DFT results

DFT (LDA) run on Hg2Zn5S5Se2 in No. 160, under biaxial strain of +1.6% in the (0001) plane, other dimensions fixed finished: computed band gap = 0.55 eV